{"compound": "monoclinic Ga2O3", "system": "complex of a F-on-O substitution and a Ti-on-Ga substitution (FO–TiGa), charge +1, spin 1/2, on the O site with 3 Ga at a mean 1.91 Å and the Ga site with 6 O at a mean 2.00 Å, about C1 symmetry, nucleus: Ga with 4 O at 1.83 to 1.86 Å, 3.34 Å from the atom with the most spin", "method": "HSE06 hybrid DFT", "remark": "rough, as it's sensitive to the k-mesh; the isotropic part lacks core polarization", "⁶⁹Ga principal hyperfine coupling constant (smallest in magnitude) [MHz]": 35.8, "intermediate-magnitude principal value of the ⁶⁹Ga hyperfine tensor [MHz]": 36.1, "largest-magnitude principal value of the ⁶⁹Ga hyperfine tensor [MHz]": 40.1}
{"compound": "wurtzite GaN", "space_group": "P63mc", "system": "Ir on Ga's site, charge 0, spin 1, about Cs symmetry, nucleus: Ga with 4 N at 1.94 to 1.96 Å, 3.22 Å from the atom with the most spin, mean of 2 alike", "method": "HSE06 hybrid DFT", "remark": "the isotropic part lacks core polarization", "⁶⁹Ga principal hyperfine coupling constant (smallest in magnitude) [MHz]": 26.5, "intermediate-magnitude principal value of the ⁶⁹Ga hyperfine tensor [MHz]": 27.1, "largest-magnitude principal value of the ⁶⁹Ga hyperfine tensor [MHz]": 32.0}